First-principles data

Au₂ZnSiSe₂Te₂ in C2 by PBEsol (remark: doubtful) → density 7.434 g/cm³, mean distance to the nearest neighbour 2.441 Å, lattice constant a 13.26 Å, lattice constant b 6.114 Å, lattice constant c 5.285 Å, β of the conventional cell 110.1 °
Ba₃Pd₃Zn₃AlSi₂ in Cm by PBEsol → density 6.033 g/cm³, mean distance to the nearest neighbour 2.689 Å, lattice constant a 7.515 Å, lattice constant b 13.02 Å, lattice constant c 6.215 Å, β of the conventional cell 113.8 °
CdGa₂Se₂Te₂ in C2 by PBEsol → density 5.563 g/cm³, mean distance to the nearest neighbour 2.521 Å, lattice constant a 8.261 Å, lattice constant b 11.18 Å, lattice constant c 5.893 Å, β of the conventional cell 133.2 °
Sr₂CoRuFe₂Si₄ in C222 by r2SCAN → density 5.393 g/cm³, mean distance to the nearest neighbour 2.455 Å, lattice constant a 5.741 Å, lattice constant b 10.45 Å, lattice constant c 5.739 Å, mean distance from the Co site to its 4 nearest neighbours 2.236 Å
Ti₆HfV₂In₃ in Cmmm by PBEsol → density 7.273 g/cm³, mean distance to the nearest neighbour 2.741 Å, lattice constant a 4.641 Å, lattice constant b 13.90 Å, lattice constant c 6.456 Å, mean distance from the V site to its 8 nearest neighbours 2.707 Å
BiTeO in I4/mmm by r2SCAN → density 8.204 g/cm³, mean distance to the nearest neighbour 2.497 Å, lattice constant a 4.102 Å, lattice constant c 16.96 Å, mean distance from the Te site to its first shell of neighbours 2.725 Å
TlInPd₂F₆ in Fm3̄m by r2SCAN → density 6.876 g/cm³, mean distance to the nearest neighbour 2.313 Å, lattice constant a 8.546 Å, mean distance from Tl to its 12 nearest neighbours 3.021 Å, mean distance from In to its 12 nearest neighbours 3.021 Å
HfZrCSe in R3m by PBEsol → density 9.547 g/cm³, mean distance to the nearest neighbour 2.405 Å, lattice constant a 3.402 Å, lattice constant c 18.78 Å, mean distance from the Se site to its 6 nearest neighbours 2.745 Å
Ta₂NbAu in P4/mmm by r2SCAN → density 15.24 g/cm³, mean distance to the nearest neighbour 2.832 Å, lattice constant a 3.372 Å, lattice constant c 6.243 Å, mean distance from the Ta site to its 14 nearest neighbours 3.038 Å
InBiS₂ in P2/c by r2SCAN → density 6.246 g/cm³, mean distance to the nearest neighbour 2.641 Å, lattice constant a 8.710 Å, lattice constant b 3.738 Å, lattice constant c 6.539 Å, β of the conventional cell 104.3 °
CsCuC₂ in P4/mmm by r2SCAN → density 3.242 g/cm³, mean distance to the nearest neighbour 1.943 Å, lattice constant a 4.798 Å, lattice constant c 4.905 Å, mean distance from the Cs site to its 8 nearest neighbours 3.450 Å
ScRh₂PtB in P4/mmm by r2SCAN → density 10.80 g/cm³, mean distance to the nearest neighbour 2.234 Å, lattice constant a 4.127 Å, lattice constant c 4.124 Å, mean distance from the Pt site to its 2 nearest neighbours 2.062 Å